First-principles data

| formula | symmetry | system | theory | remark | result |
|---|---|---|---|---|---|
| bare monoclinic HfO2(-111) | - | surface Hf atom (bonded to 6 O and H; 1.4 Å below the adsorbate-free surface's top heavy atom) beside intact adsorbed SiHMe3, coverage 0.76 per nm² | HSE06 ΔSCF on r²SCAN+rVV10 geometries | its lab check passed, but had no case like this; less sure for a transition metal in a compound | core-level Hf 4f7/2 binding-energy shift (relative to the substrate's own line) 0.07 eV |
| aqueous cleavage of the Si-O bond of SiF-O at a corner of the prism Si6O9, on the edge between its two triangles, whose other corners bear H (a cluster model of SiO2) by OH⁻ | - | 3 additional explicit water molecules, 1 M etchant, associative mechanism | r²SCAN-D4/SMD//B3LYP-D4 | this method missed its lab check; the change with temperature is unreliable | log10 of the Eyring rate per bond in s⁻¹ (80 °C, 1 mol/L of etchant) 4.7 |
| anatase titanium dioxide | - | bismuth replacing titanium (Bi(Ti)), total magnetic moment 0 μB for q = +1 and 1 μB for q = 0 | DFT-r2SCAN | one charge is never the lowest (negative U); the host also self-traps holes; such energies were too low in their lab check | vertical emission energy if radiative (hole capture at charge 0) 1.24 eV |
| pristine (111) facet of Ni | - | ordered monolayer of the carboxylic acid C12H25NO2 (R-COOH → RCOO* + ½ H2, R = 11-aminoundecyl) | BEEF-vdW on rev-vdW-DF2 geometries | this kind of calculation missed its lab check | packing density with the lowest energy per molecule (out of 3.85, 4.81 and 5.5) 3.85 molecules/nm² |
| amorphous In-Zn oxide (In:Zn = 5:1) | - | Zn atom (bonded to 5 O at 1.96 to 2.15 Å), defect-free, quenched sample 6 | DFT-r2SCAN | such values missed their lab check; a learned potential made the glass; the sign means little, as η is near 1 | quadrupole coupling C_Q of ⁶⁷Zn 10.1 MHz; field-gradient asymmetry η 0.93 |
| interstitial C defect in the near-interface region of an Al2O3/4H-SiC(0001) stack | - | 4.4 Å into 4H-SiC from interface 1 (Si-face (0001), Al2O3/4H-SiC), 1 C + 2 Si bonds at q = +2, 1 C + 3 Si bonds at q = -2 | DFT-HSE06 | one site in one model; this method missed its lab check; includes rebonding | vertical level above valence band of 4H-SiC (charge 0 to -1) 3.32 eV; relaxation energy after the vertical transition (charge 0 to -1) 1.07 eV; vertical level above valence band of 4H-SiC (charge -1 to 0) 1.28 eV; relaxation energy after the vertical transition (charge -1 to 0) 0.97 eV; mass-weighted displacement ΔQ between the charge states (0/-1) 5.3 amu^½ Å |
| reaction Ir(EtCp)(cod)* → Ir(EtCp)* + cod* on Ir(111) precovered with 5.6 CO per nm² | - | 1.61 nm² cell, cod: 1,5-cyclooctadiene | RPBE//rev-vdW-DF2 | the barrier may be too high, as the path starts above the reactants' lowest state; DFT didn't follow the whole path; the clean surface's value is doubtful | energy of the transition state less that on the clean surface, both relative to the gas 1.71 eV |
| reaction Mo(CH2CHCH2)Cp(CO)2* → Mo(CH2CHCH2)Cp(CO)* + CO* on Mo(321) precovered with 1.8 (Cp) per nm² | - | A = 1.67 nm² | harmonic transition-state theory on optB88-vdW//rev-vdW-DF2 | the same calculation in rev-vdW-DF2 missed its lab check on clean surfaces' barriers; an adsorbate's ring lies on the surface, and has nearly left its metal; it may split as it lands; may be too fast, as any rise to the separated fragments isn't counted | log10 of the forward rate constant in s⁻¹ (200 °C) 8.6; log10 of the forward rate constant in s⁻¹ (300 °C) 9.4; log10 of the forward rate constant in s⁻¹ (400 °C) 10.0 |
| Ge4SSe3 | P-1, no. 2 | interstitial nitrogen (N(i)), chemically ordered alloy | r²SCAN+rVV10 with HSE06 band edges | a lower state may be missing; a charge may not be stable; a further charge may be stable | highest stable charge -1 e; lowest stable charge -3 e |
| α-cristobalite SiO2(101) with 4.9 single silanols per nm² | - | band of the bend of OH bonded to Si (mixed with the Si-O stretch of OH bonded to Si; motion of the slab's own bonds; the higher in wavenumber of 2 such; one mode per cell) at the reacting site before the step O-MoCl4* + H2O → O-MoCl3(OH)* + HCl (earlier: MoCl5 binds at O-H and loses Cl as HCl), 1.6 nm² cell | rev-vdW-DF2 | not checked against measurements | infrared intensity (per cell, field normal to the surface) 4.4 km/mol |
| periodic (001) heterostructure of alternating B1-phase MgO and ZnO layers | - | 2/2 cation-plane stacking, zero stress, P4/nmm symmetry | HSE06 on r²SCAN+rVV10 geometries | not checked against measurements | calculated band gap 4.0 eV |
| wurtzite zinc oxide | P6_3mc, no. 186 | pair made of copper replacing zinc and silicon replacing zinc (Cu(Zn)–Si(Zn)), charge +2, spin 1/2, about C1 symmetry, nucleus: O with 1 Cu at 1.88 Å and 3 Zn at 1.98 to 2.00 Å, 1.88 Å from the atom with the most spin | DFT-HSE06 | - | isotropic ¹⁷O hyperfine coupling a -12.8 MHz; axial ¹⁷O hyperfine coupling b (A∥ = a + 2b) -11.1 MHz; quadrupole coupling eQVzz/h of ¹⁷O -1.04 MHz; field-gradient asymmetry η 0.45; net spin on the atom (in its Voronoi cell) 0.059 electrons; net s spin on the atom (in its PAW sphere) 0.002 electrons |
| baddeleyite (zirconia) | - | pair made of carbon replacing oxygen and strontium replacing zirconium (C(O)–Sr(Zr)), minimum-energy configuration at every charge state | DFT-r2SCAN | not checked against measurements | lowest principal value of the elastic dipole (positive if it expands the crystal) (charge +2, Fermi level at the valence band top) 9.9 eV; middle principal value of the elastic dipole (positive if it expands the crystal) (charge +2, Fermi level at the valence band top) 21.5 eV; highest principal value of the elastic dipole (positive if it expands the crystal) (charge +2, Fermi level at the valence band top) 24.5 eV |
| interstitial O defect in the near-interface region of a SiO2/4H-SiC(11-20) stack | - | interface 1, 0.8 Å into a-SiO2, charge +1: bonded to 2 Si, charge -2: bonded to 2 Si, EF at VBM of 4H-SiC, against gas-phase O2 molecules | HISS | one site in one model; its rebonding leaves an atom further out short of a bond; the defect moves or rebonds away from this site; not converged with the cell's size; its depth differs with its charge; not checked against measurements | formation energy (charge -2) 3.48 eV |
| reaction Al(C2H5)2* → Al(C2H5)* + C2H5* on Al/Cu-terminated θ-CuAl2(101) | - | - | optB88-vdW//rev-vdW-DF2 | this method puts whole depositions too far uphill | reaction energy (each species adsorbed separately) -0.02 eV |
| 2H-tungsten disulfide | P6_3/mmc, no. 194 | carbon replacing sulfur (C(S)), total magnetic moment 0 μB for q = 0 and 1 μB for q = -1 | DFT-r2SCAN | such barriers missed their lab check, and real ones can be far lower | Marcus capture barrier (electron capture at charge 0) 1.79 eV; classical capture barrier from the configuration-coordinate curves (hole capture at charge -1) 0.52 eV; Marcus capture barrier (hole capture at charge -1) 0.31 eV |
| HCOOH adsorbed on Ru(10-15) precovered with 1.2 dmpd per nm² | - | 1.69 nm² cell, dmpd: 2,4-dimethylpentadienyl | rev-vdW-DF2 | this method missed its lab check on clean surfaces | adsorption energy (negative if bound) -1.23 eV |
| ZrSi2 (zirconium disilicide) | Cmcm, no. 63 | dissolved Ca, Δμi ≤ 0 and vacancy E_f ≥ 0 as the only bounds on the rich limits, no limits from other compounds | DFT-r2SCAN | this method missed its lab check | equilibrium activation energy of diffusion by Si vacancies, from its most stable site (Zr-rich) 0.80 eV; equilibrium activation energy of diffusion by Si vacancies, from its most stable site (Si-rich) 3.92 eV |
| alpha-alumina | R-3c, no. 167 | pair made of chlorine replacing oxygen and zirconium replacing aluminum (Cl(O)–Zr(Al)), charge 0, spin 1, about C1 symmetry, nucleus: Al with 6 O at 1.85 to 2.01 Å, 3.47 Å from the atom with the most spin | DFT-HSE06 | the ground state is unsure | quadrupole coupling eQVzz/h of ²⁷Al -6.24 MHz; field-gradient asymmetry η 0.30; net spin on the atom (in its Voronoi cell) 0.005 electrons; net s spin on the atom (in its PAW sphere) 0.002 electrons; net p spin on the atom (in its PAW sphere) 0.002 electrons; net d spin on the atom (in its PAW sphere) 0.001 electrons |
| a-In-Zn-O (cation ratio In:Zn = 1:2) | - | In atom (bonded to 6 O; 3.84 Å from the defect) at an O vacancy (charge 0; the missing O was bonded to 2 In and 1 Zn; nearest metals In at 1.6 Å, Zn at 1.6 Å, In at 2.1 Å, Zn at 2.9 Å and Zn at 3.2 Å) | LAK on r²SCAN geometries | such values missed their lab check, which had only other elements; a learned potential made the glass; the sign means little, as η is near 1 | quadrupole coupling C_Q of ¹¹⁵In 175 MHz |
| pristine copper (100) substrate | - | C atom (in C6H16NSi; bonded to H, N and 2 C; one of 2 alike) of reacted SiH3(NiPr2) (split into C6H16NSi (on Cu) and H (on Cu)), 0.99 nm⁻² coverage | r²SCAN ΔSCF on r²SCAN+rVV10 geometries | its lab check passed, but had no case like this; other products may be lower; the hole is probably overscreened in this small cell | core-level C 1s binding energy (from the Fermi level, calibrated to one measured line) 285.57 eV |
| tetragonal (P42/nmc) ZrO2 with La on 12.5% of the cation sites and compensating vacancies on 3.12% of the O sites | - | clamped to the polar phase's (001) plane at 0% biaxial strain, in its own lowest orientation, one quasi-random Zr28La4O62 cell | DFT-r2SCAN | the same calculation in r2SCAN+rVV10 missed its lab check; the polar phase is strongly distorted; the tetragonal cell has distorted in this method | energy relative to the polar Pca21 film -25.5 meV per formula unit |
| 4H-silicon carbide | - | pair made of a silicon-on-carbon antisite defect and interstitial oxygen (Si(C)–O(i)), 4H polytype, charge +1, spin 1/2, on the quasi-cubic site of C, about C1 symmetry, nucleus: Si with 3 C at 1.85 to 1.90 Å, 1 O at 1.96 Å and 1 Si at 2.28 Å, 2.28 Å from the atom with the most spin | DFT-HSE06 | this charge is never the stable one | net spin on the atom (in its Voronoi cell) 0.175 electrons; net s spin on the atom (in its PAW sphere) 0.006 electrons; net p spin on the atom (in its PAW sphere) 0.065 electrons; net d spin on the atom (in its PAW sphere) 0.023 electrons |
| the aqueous cleavage of the Si-N bond of Si(NHSiH3)(OH)2-NHSiH3 (a cluster model of silicon nitride) by two HF | - | 3 further explicit waters, etchant at 1 mol/L, its parts already together, associative path | ωB97M-V/C-PCM//B3LYP-D4 | this method missed its lab check; the change with temperature is unreliable; ωB97M-V's Si-N barriers are far below those from measured etch rates | log10 of the Eyring rate per bond in s⁻¹ (80 °C, 1 mol/L of preassociated etchant) 4.8 |